DFT results

r2SCAN + Landauer transport predicts that the fcc Cu(111)/Cl/fcc Cu(111) junction with 3 Cl atoms per nm² (listed from the bottom up, close-packed rows parallel, the two leads aligned) (remark: this method missed its lab check on sharp joins of pure metals; an idealized interface) has a specific resistance of 0.393 fΩ m², a mean electron reflection probability of 30.5 % and a Landauer conductance per area of 0.7754 ×10¹⁵ S/m².

B2GP-PLYP-D3(BJ)//ωB97X-D3(BJ) predicts that the gas-phase dissociative electron attachment e⁻ + Hf(NMe2)2(OEt) → Hf(NMe2)(OEt) + NMe2⁻ (remark: not checked against measurements) has a thermochemical threshold energy at 0 K of 3.29 eV.

r2SCAN+rVV10 predicts that the reaction Zn* + 2 F* + CH3CN(g) → Zn vacancy + ZnF2(CH3CN)(g) at a top Zn atom (originally bonded to 4 F and 1 O) on fluorinated (10-10)-oriented wurtzite ZnO, fluorine areal density 11.9×10¹⁴ cm⁻² (1.34 nm² cell) (remark: not checked against measurements; the surface is metastable, as it has a lower form) has an overall reaction energy per atom removed of 2.07 eV.

PBE0-D3(BJ)//ωB97X-D3(BJ) predicts that the splitting of a free Ir(O)H2 molecule into neutral Ir(O)H and H fragments (remark: not checked against measurements) has a bond dissociation energy at 0 K of 2.85 eV.

r2SCAN+rVV10 gives the band of the twist of SiH2 bonded to Cl and O (mixed with the bend of OH bonded to two Al; one mode per cell) at the reacting site after the step O-H* + SiH2Cl2 → O-SiH2Cl* + HCl on α-Al2O3(0001) (hydroxylated, bridging OH: 15.3 nm⁻²) (1.4 nm² cell) (remark: such values missed their lab check in r2SCAN+rVV10; the product may have lower forms) a harmonic wavenumber of 833 cm-1.

optB88-vdW//rev-vdW-DF2 predicts that the surface reaction CH3CH2I_ads → CH2CH2I_ads + H_ads on single-crystal Ir(111) (remark: the same calculation in rev-vdW-DF2 missed its lab check; further bonds break past the saddle) has an activation barrier from the adsorbed reactant of 0.24 eV and an energy of the transition state relative to the gas-phase reactant of -0.90 eV.

HSE06 on r2SCAN geometries gives an O atom (neighbours Ga at 1.82 Å (which has 4 O), Zn at 2.07 Å (5 O), In at 2.10 Å (6 O); 2.65 Å from the defect) at interstitial H (charge -1; as H on metal; nearest metals In at 1.7 Å, In at 2.1 Å, In at 3.1 Å, Ga at 3.2 Å and Ga at 3.4 Å) in amorphous In-Ga-Zn oxide (In:Ga:Zn = 4:1:1) (remark: such values missed their lab check; a learned potential made the glass; usually not the lowest form at this charge) a quadrupole coupling C_Q of ¹⁷O of 6.31 MHz and a field-gradient asymmetry η of 0.21.

r2SCAN on r2SCAN+rVV10 geometries gives reacted trisilylamine (split into H8NSi3 (on O and Zn) and H (on Ga)) on bare amorphous InGaZnO4 substrate (coverage 0.86 per nm²) (remark: one small patch, and a learned potential made the glass; other products may be lower) a shift of the vacuum level by the adsorbate (relative to the adsorbate-free surface) of -0.83 eV.

PBEsol gives non-polar orthorhombic (Pbcn) HfO2 with Zr on 50% of the cation sites, with the dopants filling adjacent cation planes in turn, normal to the polar phase's a axis (stress-free, Hf16Zr16O64 cell) a theoretical band gap (counting any defect levels) of 4.53 eV.

harmonic transition-state theory on optB88-vdW//rev-vdW-DF2 gives the reaction Ta(N(CH3)2)3* → Ta(N(CH3)2)2* + N(CH3)2* on N-terminated ε-TaN(10-11) (remark: the same calculation in rev-vdW-DF2 missed its lab check on barriers) a log10 of the forward rate constant in s⁻¹ (200 °C) of 6.9, a log10 of the forward rate constant in s⁻¹ (300 °C) of 7.9, a log10 of the forward rate constant in s⁻¹ (400 °C) of 8.6 and a log10 of the backward rate constant in s⁻¹ (300 °C, per site at unit coverages) of 2.9.

r²SCAN gives N on O's site in monoclinic HfO2 (space group P21/c) (on the O site with 3 Hf neighbours at a mean 2.08 Å, net spin 1 μB at charge +4 and 0 μB at charge +3, in a metastable form at charge +4) (remark: it has rearranged away from the named sites; one charge is never the lowest (negative U); this method missed its lab check) a transition level above valence band (+4/+3) of 0.43 eV and a transition level below conduction band (+4/+3) of 4.15 eV.

HSE06 on r2SCAN geometries predicts that an In atom (bonded to 4 O; to 5 O without the defect; 2.51 Å from the defect) at an O vacancy holding one H (charge +1; as H on metal; the missing O was bonded to 4 In; nearest metals In at 2.2 Å, In at 2.3 Å, In at 2.4 Å, In at 2.5 Å and In at 3.7 Å) in a-InGaO (In:Ga = 1:1) (remark: such values missed their lab check, which had only other elements; a learned potential made the glass) has a quadrupole coupling C_Q of ¹¹⁵In of 392 MHz.